Computed values

## α-cristobalite SiO2(101) with 4.9 single silanols per nm², band of the Hf-O stretch of O bonded to C and Hf (the lower in wavenumber of 2 such; one mode per cell) at the reacting site after the step O-H* + Hf(OEt)4 → O-Hf(OEt)3* + EtOH, 1.6 nm² cell
PBEsol results
remark: the product may have lower forms
average length of the bonds undergoing the stretching vibration: 1.956 Å

## Si(001)-2×1 with adsorbed H on all spectator sites, band of the antisymmetric Si-H stretch of SiH3 bonded to C (mixed with the antisymmetric Si-H stretch of SiH3 bonded to Si; one mode per cell) at the reacting site after the step Si2H6(g) → SiH3* + SiH3* (at the two atoms of one dimer (bare Si and bare C)), 2.4 nm² cell
rev-vdW-DF2 results
remark: the product may have lower forms
average length of the bonds undergoing the stretching vibration: 1.496 Å

## β-Si3N4(0001) covered with NH2 (6.0 nm⁻²) and NH (6.0 nm⁻²), band of the N-H stretch of weakly hydrogen-bonded NH bonded to Ru and Si (one mode per cell) at the reacting site after the step N-H* + RuCp2 → N-Ru(C5H5)* + CpH, 1.5 nm² cell
r²SCAN+rVV10 results
remark: the product may have lower forms
average length of the bonds undergoing the stretching vibration: 1.011 Å
Cartesian spring constant between the bonded atoms along the internuclear axis: 41.8 eV/Å²
HB length (H...N): 2.36 Å